{"compound": "orthorhombic ZnMgSr₄N₄", "space_group": "Cmmm, orthorhombic", "method": "r2SCAN", "average distance between Mg and its 2 nearest neighbours [Å]": 1.943}
{"compound": "monoclinic NiCoHfSi₂", "space_group": "C2/m, monoclinic", "system": "(010) surface plane, film thickness 3.7 Å", "method": "r²SCAN+rVV10", "remark": "doubtful", "electronic DOS in a window of about ±0.2 eV centered on the Fermi energy [states/eV per atom]": 0.699}